Calculated properties

When the (010) surface of BaAg5Zn2 (space group Immm) (11.4 Å film) is calculated with DFT-r2SCAN, the specific surface energy is 0.78 J/m^2.
When a W_Bi center in Bi1 Pt1 Se1 (space group P213) (1/8 substitution) is calculated with r²SCAN+SOC, the density of electronic states g(E) within roughly 0.4 eV on either side of the Fermi level is 0.438 states/eV per atom.
When the (100) surface of Ag4 Al1 (space group I4/m) (9.5 Å thick film) is calculated with DFT (LDA) (remark: doubtful: it includes the strain energy of another functional's geometry), the specific surface energy is 1.45 J/m^2.
When the (001) surface of BaAuGa2 (space group Cmcm) (7.2 Å film) is calculated with DFT-HSE06, the density of electronic states g(E) within roughly 0.2 eV on either side of the Fermi level is 0.399 states/eV per atom.
When a neutral O vacancy (next to 1 Mg, 1 Sn and 2 Zn) in MgSnZn2O4 (space group Pmm2) (32-atom cell) is calculated with r²SCAN+D3(BJ), the average outward movement of the atoms coordinating the defect site is -0.154 Å and the largest displacement magnitude among host-lattice atoms is 0.340 Å.
We ran DFT-r2SCAN on a Sc_Ge center in Ge3 Ti5 (space group P63/mcm) (1/12 substitution) and found that its energy of substitution is 3.74 eV.
When Al2 Mn1 V1 (space group F-43m) is calculated with HISS, the electron effective mass is 0.67 m_e.
We ran DFT-PBEsol on Fe2Co3Pt5 (space group P4/mmm) and found that its elastic stiffness c13 is 180.2 GPa, its elastic stiffness c33 is 349.3 GPa, its elastic stiffness c44 is 141.7 GPa, its maximum atom-resolved spin moment is 2.898 Bohr magnetons, its Voigt-Reuss-Hill Poisson ratio ν_VRH is 0.291 and its longitudinal acoustic velocity (polycrystalline average) is 5.011 km/s.
When a neutral Sb-on-Au antisite in Sr2Au2Sb (space group C2/m) (30-atom cell, from the pure elements) is calculated with DFT-HSE06 (remark: doubtful: it includes the strain energy of another functional's geometry), the defect formation energy is -0.42 eV.
We ran DFT-PBEsol on the (100) surface of Ni5 Rh4 (space group I4/mmm) (7.7 Å thick film) and found that its net magnetic moment μ is 0.61 μB per atom.
We ran SCAN0 on a neutral H_i center in Au1 I2 Rb3 (space group I4/mmm) (calculated in a cell of 30 atoms) and found that its calculated largest gap near EF is 2.805 eV, its calculated energy gap between occupied and unoccupied states is 2.805 eV, its total magnetic moment per cell is 1 Bohr magnetons and its maximum atom-resolved spin moment is 0.225 Bohr magnetons.
When a Mg_Zn center (11-fold site) in La1 Pt4 Zn6 (space group P-6m2) (1/18 substitution) is calculated with DFT-r2SCAN, the density of electronic states g(E) within roughly 0.4 eV on either side of the Fermi level is 0.343 states/eV per atom.
We ran r²SCAN+D3(BJ) on a 2D sheet of Hf3 S3 Se2 Te1 (space group Cm) (1L) and found that its ionization potential (IP) is 5.30 eV.
We ran DFT-PBEsol on a La_Ta center in C15 TaCo2 (space group Fd-3m) (1/8 substitution) and found that its density of electronic states g(E) within roughly 0.4 eV on either side of the Fermi level is 1.310 states/eV per atom, its spin polarisation near the Fermi level is -6.84 %, its total magnetic moment per cell is 2.696 Bohr magnetons and its maximum atom-resolved spin moment is 0.199 Bohr magnetons.
When Be1 Li2 Si1 (space group Imm2) is calculated with HSEsol, the calculated Eg is 0.71 eV.
When As1 Ga1 Hf4 N2 (space group P-6m2) is calculated with DFT-HSE06 (remark: doubtful: it includes the strain energy of another functional's geometry), the enthalpy of formation is -1.24 eV/atom.
We ran BEEF-vdW on a neutral V_W center (next to 10 Si) in Ge1 Mo2 Si9 W3 (space group Fmm2) (45-atom cell, μi = μi(pure element)) (remark: doubtful: it includes the strain energy of another functional's geometry) and found that its defect formation energy is 3.31 eV.
We ran DFT-r2SCAN on a neutral Hf_In center in Hf4 In1 N2 Zn1 (space group P-6m2) (calculated in a cell of 32 atoms) and found that its density of electronic states g(E) within roughly 0.4 eV on either side of the Fermi level is 0.400 states/eV per atom.
When a Se_Sb center in Bi1 La1 Sb1 Y1 (space group R3m) (1/7 substitution) is calculated with WC, the density of electronic states g(E) within roughly 0.4 eV on either side of the Fermi level is 0.188 states/eV per atom.
When a Sr_La center (site 2 of 2) in Co1 Ir1 La6 Pt2 (space group R3) (1/24 substitution) is calculated with DFT-PBEsol, the density of electronic states g(E) within roughly 0.4 eV on either side of the Fermi level is 0.760 states/eV per atom.
We ran r²SCAN+D3(BJ) on a neutral V_C center in C2 Hf3 N2 Zr1 (space group C2/m) (32-atom cell, μi = μi(pure element)) (remark: doubtful: it includes the strain energy of another functional's geometry) and found that its defect formation energy is 2.22 eV.
We ran DFT-r2SCAN on Br2 Cl1 Cs4 H1 (space group P2/m) and found that its a-axis lattice constant is 8.625 Å, its lattice constant b is 4.981 Å and its cell parameter along the c axis is 8.649 Å.
When an Au_Ir center in Cr5 Ir1 (space group P4/mmm) (1/4 substitution) is calculated with PBEsol+DMFT, the largest long-lived d-shell local moment in the paramagnetic state is 1.324 Bohr magnetons and the largest equal-time local magnetic moment of any d shell is 2.479 Bohr magnetons.
When a Rh_In center in rh-indium oxide (1/12 substitution) is calculated with M05-2X (remark: doubtful), the calculated largest gap near EF is 5.828 eV. In the lab, undoped In2O3 (corundum (α), R-3c) shows an optical gap of 3.7 eV.